Simulation summary

RhSnAs (P21/c) by DFT-r2SCAN => density of states at the Fermi energy 0.42 per eV per atom
Hf4Co4Ge7 (I4/mmm) by DFT-r2SCAN => Hf 5d projected DOS at the Fermi level (states/eV per Hf atom) 0.56, Co 3d projected DOS at the Fermi level (states/eV per Co atom) 0.83, Ge 4s projected DOS at the Fermi level (states/eV per Ge atom) 0.018, Ge 4p projected DOS at the Fermi level (states/eV per Ge atom) 0.14
C6H20CuNiO16 (P-1) by r2SCAN+U+rVV10 => mean Bader atomic volume of copper 9.2 Å³, mean Bader atomic volume of nickel 9.0 Å³, mean Bader atomic volume of hydrogen 2.5 Å³, mean Bader atomic volume of carbon 6.1 Å³, mean Bader atomic volume of oxygen 15.6 Å³
K3LaSb2O6 (P-3m1) by r2SCAN shifted to the HSE06 gap => direct-transition absorption onset at α = 1 × 10⁴ cm⁻¹ 4.46 eV, calculated E_onset − Eg 0.41 eV, direct-transition absorption onset at α = 10 × 10⁴ cm⁻¹ 4.47 eV, α_direct at λ = 589 nm 0.00 per μm, ideal solar cell efficiency η (thickness L = 0.5 μm, direct absorption) 0.0 %
BiZnF5 (C2/c) by DFT-r2SCAN => distance to the convex hull 61 meV/atom, energy of cohesion 3.71 eV atom⁻¹, density ρ 5.67 g cm⁻³, formation energy with SOC -2.455 eV atom⁻¹
Ca2NiRh4Sb3 (P-4m2) by DFT-r2SCAN => elastic shear modulus 31.3 GPa, E 86.0 GPa, Poisson's ratio (μ) 0.38, density ρ 7.66 g cm⁻³, bulk modulus B 113 GPa, universal anisotropy index A^U 0.32
C7H5BrO2 (P21/c) by r2SCAN+rVV10 shifted to the HSE06 gap => long-wavelength refractive index 1.89, ion-clamped dielectric constant 3.57, real part of the complex refractive index at 589 nm 1.97, birefringence Δn at long wavelengths 0.310, birefringence value (Δn) at λ = 589 nm 0.344, Abbe number 12
La2Ag4GaAl3 (P-4m2) by DFT-r2SCAN => elastic tensor component C11 127 GPa, elastic tensor component C12 45.3 GPa, elastic tensor component C13 71.4 GPa, elastic tensor component C33 107 GPa, elastic tensor component C44 41.4 GPa, elastic tensor component C66 26.8 GPa